First-principles data

r2SCAN+rVV10 gives wurtzite AlN co-doped with Ca (4.17% of cation sites) and Zr (4.17% of cation sites) (stress-free, single Al44Ca2Zr2N48 special quasirandom structure, collective polarization reversal through the hexagonal-BN-like intermediate) (remark: not checked against measurements) a polarization switching barrier of 203.4 meV per formula unit, a ΔE between final and initial polarization states, E_final − E_initial, with dopants kept on their original sites of 6.7 meV per formula unit and a P_sp (half the switching charge along c) of 128.2 μC cm⁻².

DFT-PBEsol gives Pca2₁ HfO2 with an uncompensated oxygen-vacancy concentration of 1.56% of the O sublattice ((001) film at +2% biaxial strain, Hf32O63 cell, uniform polarization reversal with the polar and spacer layers swapping roles) (remark: not checked against measurements) a polarization switching barrier of 28.4 meV per formula unit, a ΔE between final and initial polarization states, E_final − E_initial, with dopants kept on their original sites of 9.3 meV per formula unit and a P_sp (half the switching charge along c) of 47.9 μC cm⁻².

DFT (LDA) predicts that polar orthorhombic (Pca21) Hf0.5Zr0.5O2 with Ti on 6.25% of the cation sites ((111) film at -1% biaxial strain, one quasi-random Hf15Zr15Ti2O64 cell, uniform polarization reversal with oxygen crossing the cation planes, through Pbcm) (remark: not checked against measurements) has a polarization switching barrier of 127.4 meV per formula unit, a ΔE between final and initial polarization states, E_final − E_initial, with dopants kept on their original sites of -1.0 meV per formula unit and a P_sp (half the switching charge along c) of 65.9 μC cm⁻².

HSE06 on r2SCAN+rVV10 geometries predicts that Gd–Ce co-doped polar o-phase HfO2 (Pca2_1) with Gd on 6.25% and Ce on 3.12% of cation sites, compensated by vacancies on 1.56% of O sites (no applied stress, one quasirandom Hf29Gd2CeO63 supercell, lowest-energy route found for polarity inversion of 32 f.u., path unconstrained) (remark: not checked against measurements) has a polarization switching barrier of 48.2 meV per formula unit.

DFT (LDA) gives vacancy-compensated Mg-doped Pca2₁ ZrO2, Mg on 3.12% of cation sites and vacancies on 1.56% of O sites (0 GPa, one Zr31MgO63 quasirandom supercell, spatially uniform +P to −P switching, cross-plane oxygen motion through Pbcm) (remark: not checked against measurements) a polarization switching barrier of 126.6 meV per formula unit, a ΔE between final and initial polarization states, E_final − E_initial, with dopants kept on their original sites of 0.0 meV per formula unit and a P_sp (half the switching charge along c) of 65.5 μC cm⁻².

DFT (LDA) predicts that wurtzite AlN doped with 4.17% Gd on the cation sites (stress-free, single Al46Gd2N48 special quasirandom structure, collective polarization reversal through the hexagonal-BN-like intermediate) (remark: not checked against measurements) has a polarization switching barrier of 197.4 meV per formula unit and a ΔE between final and initial polarization states, E_final − E_initial, with dopants kept on their original sites of 0.0 meV per formula unit.

DFT-r2SCAN gives wurtzite GaN doped with 33.3% Sc on the cation sites (uniform switching path through layered-hexagonal, (0001) film, ε_biax = +2%, one quasirandom Ga32Sc16N48 cell) (remark: not checked against measurements) a polarization switching barrier of 226.0 meV per formula unit and a ΔE between final and initial polarization states, E_final − E_initial, with dopants kept on their original sites of 0.7 meV per formula unit.

HSE06 on r2SCAN+rVV10 geometries predicts that wurtzite AlN with B on 4.17% of the cation sites ((0001) film at -3% biaxial strain, one quasi-random Al46B2N48 cell, uniform polarization reversal through the layered hexagonal structure) (remark: not checked against measurements) has a polarization switching barrier of 649.0 meV per formula unit.

DFT-r2SCAN gives polar orthorhombic Hf0.5Zr0.5O2 (space group Pca2₁) (uniform switching through the tetragonal structure, (111) film, ε_biax = +2%, one quasirandom Hf16Zr16O64 cell) (remark: not checked against measurements) a polarization switching barrier of 45.3 meV per formula unit and a P_sp (half the switching charge along c) of 45.7 μC cm⁻².

DFT-PBEsol predicts that wurtzite Al0.75Sc0.25N with Ga on 8.33% of the cation sites (stress-free, one quasi-random Al32Sc12Ga4N48 cell, lowest unconstrained path found for polarization reversal in 48 formula units) (remark: not checked against measurements) has a polarization switching barrier of 71.5 meV per formula unit.

r2SCAN+rVV10 gives vacancy-compensated La-doped Pca2₁ Hf0.5Zr0.5O2, La on 6.25% of cation sites and vacancies on 1.56% of O sites (uniform switching through the tetragonal structure, (111) film, ε_biax = +1%, one quasirandom Hf15Zr15La2O63 cell) (remark: not checked against measurements; the tetragonal structure is no minimum here, so the path may pass by others) a polarization switching barrier of 59.8 meV per formula unit, a ΔE between final and initial polarization states, E_final − E_initial, with dopants kept on their original sites of 39.7 meV per formula unit, a P_sp (half the switching charge along c) of 45.2 μC cm⁻² and a spontaneous polarization along the film normal of 26.0 μC cm⁻².

HSE06 on r2SCAN+rVV10 geometries predicts that wurtzite AlN with In on 16.7% of the cation sites, with the dopants filling adjacent basal planes in turn (stress-free, Al40In8N48 cell, lowest unconstrained path found for polarization reversal in 48 formula units) (remark: not checked against measurements) has a polarization switching barrier of 94.4 meV per formula unit.